DFT results

1. CrAg₂ (space group Cmcm), on the lattice of CrPt2: r2SCAN mean NN distance 2.728 angstrom, avg. NN distance at the Ag site (12 neighbors) 2.763 angstrom
2. V3Fe2Pt (space group P3m1), on the lattice of Mn3Fe2Pt: r2SCAN mean NN distance 2.538 angstrom, avg. NN distance at the V site (12 neighbors) 2.688 angstrom
3. AgAuS₂ (space group C2/m), +2.25% biaxial strain in the (010) plane, other dimensions held: r²SCAN+D3(BJ) mean NN distance 2.392 angstrom, distance from gold to the closest atom in its first coordination shell 2.376 angstrom, maximum first-shell bond length around gold 2.376 angstrom
4. TaSSe (space group R3m), on the lattice of ReSSe: rev-vdW-DF2 mean NN distance 2.480 angstrom, avg. NN distance at the Ta site (6 neighbors) 2.502 angstrom
5. zinc-blende SiGe (space group F-43m), -3.6% uniaxial strain along [001], other dimensions held: HSE06 mean NN distance 2.375 angstrom, distance from silicon to the closest atom in its first coordination shell 2.375 angstrom, maximum first-shell bond length around silicon 2.375 angstrom
6. Sn₃Zn₃SeTe₅ (space group P2/m), on the lattice of Pb3Zn3SeTe5: r2SCAN mean NN distance 2.896 angstrom, avg. NN distance at the Sn site (6 neighbors) 3.135 angstrom
7. LiSb₃O₄Br₂ (space group Amm2), on the lattice of LiSb3O4Cl2: HSE06 mean NN distance 2.317 angstrom, d_avg (Br site to first-shell neighbours) 3.496 angstrom
8. C4H8N3O4As (space group P1), on the lattice of C4H8N3O4P: HSE06+D3 mean NN distance 1.171 angstrom, avg. NN distance at the As site (4 neighbors) 1.640 angstrom
9. InGaB₄As₆ (space group Cm), -3% uniaxial strain along [001], other dimensions held: HSE06 mean NN distance 2.128 angstrom, distance from arsenic to the closest atom in its first coordination shell 2.057 angstrom, maximum first-shell bond length around arsenic 2.149 angstrom
10. W₅Co (space group Cmmm), -2.25% uniaxial strain along [100], other dimensions held: PBEsol mean NN distance 2.647 angstrom, distance from cobalt to the closest atom in its first coordination shell 2.650 angstrom, maximum first-shell bond length around cobalt 2.657 angstrom
11. MnCo₂Zn₃ (space group Cmmm), +1% biaxial strain in the (001) plane, other dimensions held: PBEsol mean NN distance 2.561 angstrom, distance from cobalt to the closest atom in its first coordination shell 2.567 angstrom, maximum first-shell bond length around cobalt 2.589 angstrom
12. MnGeSe₄ (space group C2/m), on the lattice of MnGeS4: r²SCAN+rVV10 mean NN distance 2.430 angstrom, avg. NN distance at the Se site (3 neighbors) 2.452 angstrom
13. CsKNb₂O₆ (space group Amm2), on the lattice of RbKNb2O6: HSE06 mean NN distance 2.057 angstrom, avg. NN distance at the Cs site (12 neighbors) 2.917 angstrom
14. C40 VSi₂ (space group P6₂22), +1% biaxial strain in the (11-20) plane, other dimensions held: r2SCAN mean NN distance 2.493 angstrom, distance from vanadium to the closest atom in its first coordination shell 2.510 angstrom, maximum first-shell bond length around vanadium 2.680 angstrom
15. Ti2Co2Ag (space group P4/mbm), on the lattice of Hf2Co2Ag: r2SCAN mean NN distance 2.613 angstrom, avg. NN distance at the Ti site (6 neighbors) 2.598 angstrom
16. Ti₂GeN (space group P6₃/mmc), +2.25% shear strain between [0001] and [1-100]: r2SCAN mean NN distance 2.231 angstrom, distance from germanium to the closest atom in its first coordination shell 2.670 angstrom, maximum first-shell bond length around germanium 3.029 angstrom
17. triclinic BiNbO₄, +1% biaxial strain in the (010) plane, other dimensions held: r2SCAN mean NN distance 1.978 angstrom, distance from oxygen to the closest atom in its first coordination shell 1.834 angstrom, maximum first-shell bond length around oxygen 2.370 angstrom
18. MoRh (space group P4/mmm), -2.4% biaxial strain in the (001) plane, other dimensions held: r2SCAN mean NN distance 2.662 angstrom, distance from rhodium to the closest atom in its first coordination shell 2.662 angstrom, maximum first-shell bond length around rhodium 2.708 angstrom
19. La₂TaNbO₈ (space group P2), +1.5% shear strain between [100] and [010]: HSE06 mean NN distance 1.993 angstrom, distance from niobium to the closest atom in its first coordination shell 1.839 angstrom, maximum first-shell bond length around niobium 2.259 angstrom
20. Al₆N₄PAs (space group P3m1), on the lattice of Ga6N4PAs: r2SCAN mean NN distance 2.016 angstrom, d_avg (Al site to first-shell neighbours) 2.073 angstrom
21. TiPt₂Al (space group P4/mmm), -3% biaxial strain in the (001) plane, other dimensions held: r2SCAN mean NN distance 2.626 angstrom, distance from aluminum to the closest atom in its first coordination shell 2.582 angstrom, maximum first-shell bond length around aluminum 2.766 angstrom
22. LaYNi₄Ga₂ (space group P6̄m2), +3.6% biaxial strain in the (0001) plane, other dimensions held: r2SCAN mean NN distance 2.566 angstrom, distance from lanthanum to the closest atom in its first coordination shell 2.815 angstrom, maximum first-shell bond length around lanthanum 3.482 angstrom
23. 21H-SiC, +3% biaxial strain in the (0001) plane, other dimensions held: r2SCAN mean NN distance 1.900 angstrom, distance from carbon to the closest atom in its first coordination shell 1.898 angstrom, maximum first-shell bond length around carbon 1.934 angstrom
24. InAlO3 (space group R3c), -1.5% biaxial strain in the (0001) plane, other dimensions held: r2SCAN mean NN distance 1.909 angstrom, distance from indium to the closest atom in its first coordination shell 2.081 angstrom, maximum first-shell bond length around indium 2.266 angstrom